PBEsol predicts that Zr6IrSb2 (P-62m) has an enthalpy of formation of -0.74 eV/atom.
r2SCAN predicts that SrMgGaGe2 (#119) has a density of states N(E) averaged over approximately E_F ± 0.4 eV of 0.315 states/eV per atom.
r2SCAN+D3(BJ) gives the As(O) defect (site 2 of 2) in NaHgPO4 (#63) (substituted fraction x = 1/16) an energy of substitution of 5.25 eV.
MACE-MPA-0 (machine-learned potential) predicts that Ru2Co2Cu4Al7Cd (#44) (mid pair) has a pair interaction energy (negative = attractive) of -0.890 eV.
WC gives ordered In0.5Ga0.5S (#15) an enthalpy of formation of -0.54 eV/atom.
r2SCAN gives Ba2CoPtO6 (#225) (remark: not the ground state) an a of 8.009 Å.
r2SCAN+rVV10 predicts that V5W11 (#123) has a density of states N(E) averaged over approximately E_F ± 0.4 eV of 0.485 states/eV per atom.
r2SCAN predicts that Ni3B (100) (#63) (6.8 Å thick film) has a mean nearest-neighbour distance of 1.986 Å, a vertical distance between the film's topmost and bottommost nuclei of 5.463 Å and a minimum atomic pair distance r_min of 1.936 Å.